crystal	space group	method	ω_p,intra [eV]
BaAlGe	P-6m2	r2SCAN, from the optical spectrum	3.41